Computed values

At the r2SCAN meta-GGA level, a Si-on-C antisite adjacent to F on the C site in 4H-carborundum (P6_3mc, no. 186) (in its lowest form at each charge) (remark: not checked against measurements) shows a lowest principal value of the elastic dipole tensor for q = +1, EF = E_VBM (positive = expansive) of 10.8 eV, a middle eigenvalue of the elastic dipole tensor, charge state +1, EF at the valence band maximum (positive for lattice expansion) of 27.2 eV and a largest eigenvalue of the defect force-dipole tensor at charge +1, with the Fermi level at the valence band edge (positive when the defect expands the lattice) of 42.0 eV. At the PBE0-D3(BJ)//ωB97X-D3(BJ) level, the product complex of the gas-phase protolysis Ni(CH2CHCH2)Cp + HN(CH3)2 → Ni(N(CH3)2)Cp + CH3CHCH2 (singlet) (remark: not checked against measurements) shows an enthalpy relative to the separated reactants at 298 K of 16.7 kJ mol⁻¹. According to PBEsol ΔSCF on r2SCAN+rVV10 geometries, a surface O atom (bonded to H and 2 Hf; 0.1 Å above the adsorbate-free surface's top heavy atom) beside reacted benzotriazole (split into C6H4N3 (on Hf) and H (on O)) on bare m-HfO2(-111) surface (coverage 0.76 per nm²) (remark: its lab check passed, but had no case like this; other products may be lower) has an O 1s core ionization energy (relative to the vacuum level of the surface with no adsorbate, calibrated using one experimental peak) of 537.01 eV and an O 1s core-level shift with respect to the substrate line of 1.36 eV. According to HSE06 (partly with r2SCAN force constants) + T-matrix and Boltzmann transport, Se on the O site in IGZO (R3m, no. 160) (ordered model, (1 Ga + 3 Zn)-coordinated O site, neutral, 1e20 defects/cm³) (remark: the same calculation in r2SCAN missed its lab check; the real, disordered material conducts heat much less well) has a mean defect-induced phonon scattering rate at 1.5 THz of 3.6 ns⁻¹. According to r2SCAN meta-GGA, an In atom (bonded to 6 O at 2.07 to 2.41 Å) in amorphous InGaO_x (In/Ga = 3/1) (defect-free, quenched sample 8) (remark: such values missed their lab check, which had only other elements; a learned potential made the glass; the sign means little, as η is near 1) has a ¹¹⁵In quadrupolar coupling constant C_Q of 144 MHz and an EFG asymmetry parameter η of 0.98. At the r2SCAN ΔSCF on r2SCAN+rVV10 geometries level, a surface Al atom (bonded to 3 O, and to N of the adsorbate; 0.2 Å below the adsorbate-free surface's top heavy atom) beside intact adsorbed NH3 on clean amorphous Al2O3 surface (coverage 0.90 per nm²) (remark: one small patch, and a learned potential made the glass) shows an Al 2p3/2 core-level shift with respect to the substrate line of -0.63 eV, an initial-state contribution to the Al 2p3/2 core-level shift relative to the substrate peak of -1.03 eV and an Al 2p3/2 XPS shift due to final-state effects, measured from the substrate's own peak of 0.40 eV. According to r2SCAN+rVV10, the reaction Al(NMe2)2* + F* + Ga(NMe2)3(g) → Al(NMe2)3* + GaF(NMe2)2(g) at a top Al atom (originally bonded to 6 F) on α-AlF3(01-12) at its sixfold site (1.92 nm² cell) (remark: not checked against measurements; a state may be metastable) has a reaction energy of ligand uptake of 0.56 eV. According to HSE06 hybrid DFT, a missing Zr atom adjacent to W on the Hf site in hafnium zirconate (Pc, no. 7) (polar orthorhombic phase, Hf and Zr in alternate (001) planes, charge -3, spin 1/2, about C1 symmetry, nucleus: W with 7 O at 1.77 to 2.50 Å, part of the defect and with the most spin) has a site spin magnetisation (Voronoi-cell integration) of 0.767 electrons, a l = 0 projected spin population in the atom's PAW sphere of 0.049 electrons, an integrated p spin density inside the atomic PAW sphere of 0.002 electrons and a d-orbital spin population in the atom's PAW sphere of 0.742 electrons. At the LC-ωPBE-D3(BJ)/SMD//B3LYP-D4 level, the aqueous cleavage of the Ge-Se bond of GeH2(OH)-SeGeH3 (a cluster model of GeSe) by HCl (3 further explicit waters, etchant at 1 mol/L, its parts already together, associative path) (remark: this method missed its lab check) shows a free energy of the pre-reaction complex with respect to the isolated reactants at 25 °C of 11.3 kJ mol⁻¹, a G_rel of the intermediate (adduct, 25 °C, separated reactants as reference) of 38.8 kJ mol⁻¹, a free energy of the second transition state (Ge–Se bond breaking) relative to the isolated reactants at 25 °C of 56.1 kJ mol⁻¹ and a free energy of the product complex with respect to the isolated reactants at 25 °C of 25.3 kJ mol⁻¹. According to r2SCAN meta-GGA, an O atom (bonded to 3 Ga at 1.83 to 1.96 Å) in amorphous Ga-Zn oxide (Ga:Zn = 2:1) (defect-free, quenched sample 6) (remark: such values missed their lab check; a learned potential made the glass) has a C_Q(¹⁷O) of 5.51 MHz and an EFG asymmetry parameter η of 0.21. According to ωB97M-V/C-PCM//B3LYP-D4, the aqueous Si(SiH3)3–Br + H3O⁺ acid hydrolysis reaction (Si–Br cleavage, cluster model of Si following a halogen etch) (6 further explicit waters, etchant at 1 mol/L, associative path) (remark: this method missed its lab check; probably too high, as the hydronium must stay beside the bond) has a free energy of the pre-reaction complex with respect to the isolated reactants at 25 °C of 38.2 kJ mol⁻¹, a first transition-state Gibbs energy referenced to infinitely separated reactants (silicon–oxygen bond formation and 2 hydrogen transfers, 25 °C) of 43.3 kJ mol⁻¹, a G_rel of the intermediate (adduct, 25 °C, separated reactants as reference) of 38.1 kJ mol⁻¹, a free energy of the second transition state (Si–Br bond breaking and hydrogen transfer) with respect to the isolated reactants at 25 °C of 50.7 kJ mol⁻¹ and a free energy of the product complex with respect to the isolated reactants at 25 °C of 34.3 kJ mol⁻¹. According to HSE06 on r2SCAN+rVV10 geometries, AlN in the flat-layer P6_3/mmc-type hexagonal structure (planarity imposed), with Li on 12.5% and Hf on 25% of cation sites (stress-free, one quasi-random Al30Hf12Li6N48 cell) (remark: not checked against measurements) has an energy relative to the wurtzite-type (B4) structure of 30.3 meV per formula unit. At the DD-PBE0 on HSE06 geometries level, Si on the B site adjacent to Al on the B site in hexagonal boron nitride (at the measured lattice, charge 0, spin 1/2, about C1 symmetry, nucleus: N with 3 B at 1.44 to 1.45 Å, 3.12 Å from the atom with the most spin) shows an isotropic ¹⁴N hfcc of 11.6 MHz, a ¹⁴N anisotropic hyperfine constant b (A∥ = a + 2b) of 2.44 MHz, a quadrupolar coupling constant CQ for nitrogen-14 of -0.12 MHz and a site spin magnetisation (Voronoi-cell integration) of 0.058 electrons. According to rev-vdW-DF2, the band of the bend of NH bonded to three Ti (9 modes per cell) at the reacting site after the step N-H* + MoO2Cl2 → N-MoO2Cl* + HCl on TiN(111) (1 ML NH on the next-layer N sites) (0.9 nm² cell) (remark: not checked against measurements; an idealized termination; the product may have lower forms) has a per-cell infrared absorption intensity for light polarized normal to the surface of 11 km/mol. At the PBE0-D3(BJ)/SMD//B3LYP-D4 level, the aqueous cleavage of the Si-O bond of Si(OH)3-OH by acid hydrolysis with H3O⁺ (2 further explicit waters, etchant at 1 mol/L, associative path) (remark: this method missed its lab check; probably too high, as the hydronium must stay beside the bond) shows a Gibbs energy of activation at 25 °C taken as the largest increase from the reactants or any preceding minimum of 57.8 kJ mol⁻¹ and a log10 of the pseudo-first-order Eyring rate constant per bond in s⁻¹ at 25 °C and 1 mol/L etchant of 2.7. According to RPBE//rev-vdW-DF2, Al(C2H5)2(Cp)* ⟶ Al(C2H5)(Cp)* + C2H5* on Al/Co-terminated CoAl (110) (remark: an adsorbate's ring lies on the surface, and has nearly left its metal; the program warned about an electronic state) has a reaction barrier measured from the adsorbed reactant of 0.02 eV. According to optB86b-vdW, 2L GaSe in the parallel AbbA BccB structure (at +2% biaxial strain, sites lettered from the bottom, anions in capitals) (remark: not checked against measurements; sensitive to the choice of valence shells) has a vdW gap d_vdW (atomic plane to atomic plane) of 3.164 Å. According to rev-vdW-DF2, subsurface B interstitial in Ru(10-11) (1.5 B atoms/nm², most stable site 2.15 to 4.3 Å deep) has a B local vibrational mode (LVM) frequency, lowest of three, host frozen of 640 cm^-1, a median of the three boron vibration frequencies in the rigid-lattice approximation of 680 cm^-1 and a frequency ν of the stiffest of the three localized B modes with the host held fixed of 698 cm^-1. According to DFT (PBEsol), randomly placed Ni vacancies in trinickel aluminide (Pm-3m, no. 221) (2.9 per 100 lattice sites, or 4% of the Ni sites, begun with parallel moments) (remark: any ferromagnetism of this host is weak, and may not be real) has a site-averaged absolute magnetic moment of 0.15 Bohr magnetons and a maximum absolute atomic magnetic moment of 0.25 Bohr magnetons. According to HSE06 on r2SCAN geometries, an extra Co atom in amorphous SiOₓ with x = 1.5 (charge +2, Fermi level at mid-gap, mean over cells' lowest sites) (remark: not checked against measurements; the glass is a bond-switching model; this method may prefer other sites) has an incorporation energy relative to an isolated Co atom of 1.12 eV. At the optB88-vdW on rev-vdW-DF2 geometries level, an ordered monolayer of the phosphonic acid C11H23O3P (R-PO(OH)2 → RPO3H* + ½ H2, R = undec-10-enyl) on bare W(110) (3.54 molecules per nm², 1 per cell) (remark: not checked against measurements) shows an average reaction energy per adsorbate (uncoated surface and gas as reference, negative = favourable) of -3.95 eV. According to r2SCAN+rVV10//rev-vdW-DF2, the reaction Rh(cod)(Cp)* → Rh(cyclo[CCH2CH2CHCHCH2CH2CH])(Cp)* + H* on Rh(211) precovered with 7.9 O per nm² (1.78 nm² cell, cod: 1,5-cyclooctadiene) (remark: the same calculation in rev-vdW-DF2 missed its lab check on clean surfaces' barriers; the surface itself rearranges; the layer rearranges into a higher form than its reference, and a lower one may exist; an adsorbate's ring lies on the surface, and has nearly left its metal; the barrier may be too high, as the path starts above the reactants' lowest state; the slab's lower magnetic state isn't used) has a reaction barrier measured from the adsorbed reactant of 1.01 eV. According to r2SCAN with HSE06 band edges + a polaron self-interaction correction, La on the Al site in InAl3As4 (P-43m, no. 215) (an ordered alloy) (remark: not converged with the cell's size; less sure for a partly filled d or f shell; may be too deep) has a (+/0) thermodynamic transition level above the valence band edge of 0.12 eV and a donor ionization energy (+/0) of 2.03 eV. At the HSE06 on r2SCAN+rVV10 geometries level, wurtzite AlN with 25% Be and 25% Ti on the cation sublattice (stress-free, one quasi-random Al24Be12Ti12N48 cell, lowest unconstrained path found for polarization reversal in 48 formula units) shows a theoretical energy gap (at the transition state) of 2.79 eV. At the r2SCAN molecular dynamics level, one impact of a neutral 25 eV Ar atom on pristine Cu(100) (incident along the normal, on a line that passes 0.95 Å from Cu at the top and 1.75 Å from Cu at the top, slab at 0 K) (remark: one trajectory, not a mean) shows a maximum depth d_max of Ar below the topmost host atom (negative above it) of -0.47 Å, a projectile–Cu d_min over the whole run of 1.50 Å and a max. recoil KE of any Cu slab atom of 9.19 eV. According to r2SCAN ΔSCF on r2SCAN+rVV10 geometries, a surface Ti atom (bonded to 5 O, and to C of the adsorbate; 0.7 Å below the adsorbate-free surface's top heavy atom) beside intact adsorbed pyrrole on bare anatase TiO2(101) (coverage 0.86 per nm²) (remark: its calibration, in a metal, may not carry over; less sure, as electrons probably drifted into a level that the hole pulls down; less sure for a transition metal in a compound) has a Ti 2p3/2 core ionization energy (relative to the vacuum level of the surface with no adsorbate, calibrated using one experimental peak) of 463.26 eV. At the r2SCAN+rVV10 level, the band of the C-H stretch of CH3 bonded to N (mixed with the antisymmetric C-H stretch of CH3 bonded to N; the higher in wavenumber of 2 such; 2 modes per cell) at the reacting site after the step SiMe3(NMe2) → SiMe3* + NMe2* on bare Al(111) (1.1 nm² cell) (remark: such values missed their lab check in r2SCAN+rVV10; the product may have lower forms) shows an intensity-weighted band center in the harmonic approximation of 2963 cm^-1, a Morse estimate of the anharmonic vibrational wave number of 2828 cm^-1 and a harmonic frequency ω of the deuterated analog (D for H) of 2186 cm^-1. At the rev-vdW-DF2 level, RhCl(CO)2* dissociation to Rh(CO)2* + Cl* on the Al/Rh termination of RhAl(110), Cl-precovered at 5.9 nm⁻² (1.01 nm² cell) (remark: the saddle has no imaginary mode on a rigid slab) shows a Rh-Cl bond length in the transition state (breaking bond) of 2.89 Å, a Bader charge on the adsorbate in the transition state (net) of -1.37 e and a ZPE(TS) − ZPE(reactant state) of -0.01 eV. According to G0W0@ωB97X-D3(BJ)//ωB97X-D3(BJ), gaseous ReBr3 (name: rhenium tribromide) (remark: not checked against measurements) has an ionisation energy of occupied level 13, counted from the highest, degenerate levels grouped of 12.4 eV, an ionisation energy of occupied level 14, counted from the highest, degenerate levels grouped of 12.7 eV, an ionisation energy of occupied level 15, counted from the highest, degenerate levels grouped of 12.9 eV, an ionisation energy of occupied level 16, counted from the highest, degenerate levels grouped of 13.3 eV, an ionisation energy of occupied level 17, counted from the highest, degenerate levels grouped of 13.6 eV and an ionisation energy of occupied level 18, counted from the highest, degenerate levels grouped of 14.1 eV. According to PBEsol ΔSCF on r2SCAN+rVV10 geometries, a C atom (in C5H7O2; bonded to O and 2 C; one of 2 alike) of reacted acetylacetone (enol) (split into C5H7O2 (on Zn) and H (on O)) on hydroxylated ZnO(10-10) surface of wurtzite with 3.0 terminal OH, 3.0 bridging OH and 3.0 H2O molecules per nm² (coverage 0.75 per nm²) (remark: other products may be lower; less sure, as electrons probably drifted into a level that the hole pulls down) has a C 1s core ionization energy (relative to the vacuum level of the surface with no adsorbate, calibrated using one experimental peak) of 291.47 eV. At the ωB97X-D3(BJ) level, the transition state of the gas-phase ligand exchange BBr3 + Al(CH3)2Cl → BBr2Cl + Al(CH3)2Br (singlet path, step 2 of 2) shows an Al–Br distance (bond formed in the reaction) of 2.33 Å and an Al-Br Mayer bond order (bond formed by the reaction) of 0.89. At the r2SCAN+rVV10 level, perovskite BaZrO3 with 1 In for Zr and 1 Ta for Zr in 8 formula units (lowest arrangement found, stress-free, space group P-1) (remark: not checked against measurements; its symmetry isn't settled) shows a ⟨Ba–X⟩ bond length of 2.957 Å, a shortest Ba bond length of 2.908 Å, an effective CN of Ba atoms of 12.0, a largest deviation of Ba from its ideal lattice site of 0.04 Å, a ⟨Zr–X⟩ bond length of 2.094 Å and a shortest Zr bond length of 2.057 Å.